Simulation summary

At the r²SCAN+rVV10 level, bismuth incorporated on the tin sublattice in Sr2SnO4 (space group P4_2/ncm, #138) (1-in-4 replacement) (remark: doubtful) shows a net μ_spin per cell of 0.375 μB and a largest single-site spin moment (m_max) of 0.070 μB.
According to r²SCAN+D3(BJ), arsenic incorporated on the selenium sublattice in GaPSe4 (space group P-42c, #112) (1-in-32 replacement) has a net μ_spin per cell of 1 μB and a largest single-site spin moment (m_max) of 0.179 μB.
According to HSE, dysprosium incorporated on the lutetium sublattice in scheelite-type LuVO4 (1-in-4 replacement) has a net μ_spin per cell of 5 μB and a largest single-site spin moment (m_max) of 4.914 μB.
At the r²SCAN level, As substituting for Si (site 1 of 2) in keatite (SiO2) (space group P43212) (1 in 12) shows a net μ_spin per cell of 1 μB and a largest single-site spin moment (m_max) of 0.231 μB.